Computed values

Q: What does r²SCAN ΔSCF on r²SCAN+rVV10 geometries give for a C atom (bonded to 3 H and C; C-C 1.52 Å) of intact adsorbed AlEt3 on fluorinated m-HfO2(-111) at a coverage of 18.3 F atoms nm⁻² (coverage 0.76 per nm²) (remark: its lab check passed, but had no case like this; the surface is metastable, as it has a lower form; partly dissociated, with a bond stretched by over 18%; a bond of the surface opens)?
A: The C 1s core-level binding energy (CLBE, from the surface's pre-adsorption vacuum level, aligned to one measured peak) is 290.68 eV.

Q: What does r²SCAN ΔSCF on r²SCAN+rVV10 geometries give for a C atom (bonded to H, 2 C and Hf, and to 3 Ta of the surface) of intact adsorbed HfCp(NMe2)3 on bare Ta(110) (coverage 0.81 per nm²) (remark: its lab check passed, but had no case like this; partly dissociated, with a bond stretched by over 18%)?
A: The C 1s binding energy (referenced to the Fermi level, calibrated to one measured line) is 285.16 eV.

Task: estimate the r²SCAN ΔSCF on r²SCAN+rVV10 geometries result for a C atom (bonded to 3 H and Si, and to Si of the surface) of intact adsorbed SiMe4 on beta-Si3N4 (0001) (clean surface) (coverage 0.67 per nm²) (remark: its lab check passed, but had no case like this; the surface is metastable, as it has a lower form; at best metastable, as a reacted form is lower).
Answer: C 1s core-level binding energy (CLBE, from the surface's pre-adsorption vacuum level, aligned to one measured peak) 290.36 eV

Task: estimate the r²SCAN ΔSCF on r²SCAN+rVV10 geometries result for a C atom (in C6H18N3V; bonded to 3 H and N; one of 6 alike) of the adsorbed product of the step O-H* + V(NMe2)4 → O-V(NMe2)3* + HNMe2 on α-cristobalite SiO2(101) with 4.9 single silanols per nm² (coverage 0.61 per nm²) (remark: its lab check passed, but had no case like this; the product may have lower forms).
Answer: C 1s core-level binding energy (CLBE, from the surface's pre-adsorption vacuum level, aligned to one measured peak) 290.96 eV

Q: What does r²SCAN ΔSCF on r²SCAN+rVV10 geometries give for a C atom (in CO; bonded to O, and to 4 Cu of the surface) of the adsorbed product of the step CoCp(CO)2 → Co(C5H5)(CO)* + CO* on bare Cu(100) (coverage 0.99 per nm²) (remark: its lab check passed, but had no case like this; the product may have lower forms)?
A: The C 1s binding energy (referenced to the Fermi level, calibrated to one measured line) is 285.50 eV.

Task: estimate the PBEsol ΔSCF on r²SCAN+rVV10 geometries result for a C atom (bonded to 3 H and Al; one of 2 alike) of intact adsorbed AlHMe2 on Ru(0001) with one fcc-bound H atom per top-layer Ru atom (coverage 0.99 per nm²) (remark: its lab check passed, but had no case like this; a bond of the surface opens).
Answer: C 1s binding energy (referenced to the Fermi level, calibrated to one measured line) 282.91 eV

Q: What does PBEsol ΔSCF on r²SCAN+rVV10 geometries give for a C atom (in C6H18HfN3; bonded to 3 H and N; 2.4 Å above the adsorbate-free surface's top heavy atom) of the adsorbed product of the step Hf(NMe2)4 → Hf(NMe2)3* + NMe2* on beta-Ga2O3 (010) (clean surface) (coverage 0.73 per nm²) (remark: its lab check passed, but had no case like this; the surface is metastable, as it has a lower form; the product may have lower forms)?
A: The C 1s core-level binding energy (CLBE, from the surface's pre-adsorption vacuum level, aligned to one measured peak) is 291.16 eV.

Q: What does HSE06 ΔSCF on r²SCAN+rVV10 geometries give for a C atom (bonded to H, N and C; one of 2 alike) of intact adsorbed pyridine on hydroxylated (0001) surface of wurtzite ZnO with 5.6 bridging OH groups per nm² (coverage 0.92 per nm²) (remark: the slab has an unscreened polarization field; the slab's own field lowers the top's lines by roughly 0.2 eV against the substrate's; a bond of the surface opens; less sure, as electrons probably drifted into a level that the hole pulls down)?
A: The C 1s core-level binding energy (CLBE, from the surface's pre-adsorption vacuum level, aligned to one measured peak) is 290.05 eV.

Q: What does PBEsol ΔSCF on r²SCAN+rVV10 geometries give for a C atom (in C5H7O2; bonded to H and 2 C) of reacted acetylacetone (enol) (split into C5H7O2 (on Al) and H (on O)) on bare amorphous Al2O3 (coverage 0.90 per nm²) (remark: one small patch, and a learned potential made the glass; other products may be lower)?
A: The C 1s core-level binding energy (CLBE, from the surface's pre-adsorption vacuum level, aligned to one measured peak) is 290.56 eV.

Q: What does HSE06 ΔSCF on r²SCAN+rVV10 geometries give for a C atom (bonded to 3 H and N; one of 6 alike) of intact adsorbed SiH(NMe2)3 on adsorbate-free Ge(100) with buckled Ge-Ge dimers in a p(2×2) arrangement (coverage 0.78 per nm²) (remark: its lab check passed, but had no case like this)?
A: The C 1s core-level binding energy (CLBE, from the surface's pre-adsorption vacuum level, aligned to one measured peak) is 292.13 eV.

Task: estimate the RPBE ΔSCF on r²SCAN+rVV10 geometries result for a C atom (in C2H5; bonded to 3 H and C; one of 2 alike) of the adsorbed product of the step ZnEt* → Zn* + Et* (earlier: ZnEt2 dissociates at its bond to Et) on bare Al(111) (coverage 0.91 per nm²) (remark: its lab check passed, but had no case like this; the product may have lower forms).
Answer: C 1s binding energy (referenced to the Fermi level, calibrated to one measured line) 284.52 eV

Task: estimate the r²SCAN ΔSCF on r²SCAN+rVV10 geometries result for a C atom (bonded to H and 2 C, and to W of the surface; one of 4 alike) of intact adsorbed MgCp2 on clean W(110) surface (coverage 0.88 per nm²) (remark: its lab check passed, but had no case like this; partly dissociated, with a bond stretched by over 18%).
Answer: C 1s binding energy (referenced to the Fermi level, calibrated to one measured line) 283.76 eV

Task: estimate the PBEsol ΔSCF on r²SCAN+rVV10 geometries result for a C atom (in C5H3F6O2; bonded to H and 2 C) of reacted hexafluoroacetylacetone (enol) (turned into C5H3F6O2 (with H from the slab, on Si)) on Si(110), with one H on each top Si atom (coverage 0.80 per nm²) (remark: its lab check passed, but had no case like this; other products may be lower).
Answer: C 1s core-level binding energy (CLBE, from the surface's pre-adsorption vacuum level, aligned to one measured peak) 289.62 eV

Task: estimate the RPBE ΔSCF on r²SCAN+rVV10 geometries result for a C atom (bonded to 2 H, N and C; one of 4 alike) of intact adsorbed SiH2(NEt2)2 on bare, distorted (100) surface of cubic TaN (coverage 0.65 per nm²) (remark: its lab check passed, but had no case like this; the thin slab distorts; the surface is metastable, as it has a lower form; the slab is probably too thin, so it may be 0.4 eV off; the hole is probably overscreened in this small cell).
Answer: C 1s binding energy (referenced to the Fermi level, calibrated to one measured line) 286.75 eV

Q: What does r²SCAN ΔSCF on r²SCAN+rVV10 geometries give for a C atom (bonded to H and 2 C; one of 4 alike) of intact adsorbed benzotriazole on bare anatase TiO2(101) (coverage 0.86 per nm²) (remark: its lab check passed, but had no case like this)?
A: The C 1s core-level binding energy (CLBE, from the surface's pre-adsorption vacuum level, aligned to one measured peak) is 290.45 eV.

Task: estimate the PBEsol ΔSCF on r²SCAN+rVV10 geometries result for a C atom (in C4H12NSi; bonded to 3 H and C; one of 3 alike) of the adsorbed product of the step SiH2(NHtBu)2 → SiH2(NHtBu)* + NHtBu* on pristine TiN (100) facet (coverage 0.86 per nm²) (remark: its lab check passed, but had no case like this; the program warned about the relaxation's electronic state; the product may have lower forms; the hole is probably overscreened in this small cell).
Answer: C 1s binding energy (referenced to the Fermi level, calibrated to one measured line) 286.14 eV